DFT results

Pt3In8Ga (Pm-3m) by DFT-PBEsol (remark: without LO-TO splitting) -> top zone-centre optical mode 168 cm^-1
La6GeTe3S2 (C2/m, No. 12) by DFT-PBEsol (remark: without LO-TO splitting) -> top zone-centre optical mode 243 cm^-1
Mg2Ni3As (P63/mmc, No. 194) by DFT-PBEsol (remark: without LO-TO splitting) -> top zone-centre optical mode 338 cm^-1
Ag3Cu (P4/nmm) by EAM (force field) (remark: without LO-TO splitting) -> top zone-centre optical mode 222 cm^-1
MgVRu2 (P4/mmm, No. 123) by PET-MAD-S 1.6 (machine-learned potential) (remark: without LO-TO splitting) -> top zone-centre optical mode 345 cm^-1
Ti2Nb2CN3 (P4/mmm, No. 123) by DFT-PBEsol (remark: without LO-TO splitting) -> top zone-centre optical mode 691 cm^-1
TlSbF6 (C2/m, No. 12) by DFT-PBEsol (remark: without LO-TO splitting) -> top zone-centre optical mode 611 cm^-1
V7W2Mo2 (C2/m) by DFT-PBEsol (remark: without LO-TO splitting) -> top zone-centre optical mode 293 cm^-1
KNa2VSe4 (I-42m, No. 121) by DFT-PBEsol (remark: without LO-TO splitting) -> top zone-centre optical mode 362 cm^-1
Sc3PdO (I4/mcm, No. 140) by SevenNet-l3i5 (machine-learned potential) (remark: without LO-TO splitting) -> top zone-centre optical mode 350 cm^-1
MoReS3Te (Pmn21, No. 31) by rVV10 (remark: without LO-TO splitting) -> top zone-centre optical mode 373 cm^-1
Sc4RhGa3 (P4/mmm) by PET-OMAD-S (machine-learned potential) (remark: without LO-TO splitting) -> top zone-centre optical mode 274 cm^-1
Mg5Rh6Cu (Immm, No. 71) by DFT-PBEsol (remark: without LO-TO splitting) -> top zone-centre optical mode 339 cm^-1
Cr8Co (I4/mmm, No. 139) by SevenNet-l3i5 (machine-learned potential) (remark: without LO-TO splitting) -> top zone-centre optical mode 283 cm^-1
Co6Cu (C2/m, No. 12) by DFT-PBEsol (remark: without LO-TO splitting) -> top zone-centre optical mode 290 cm^-1
WPd3 (Pmmn, No. 59) by DFT-PBEsol (remark: without LO-TO splitting) -> top zone-centre optical mode 240 cm^-1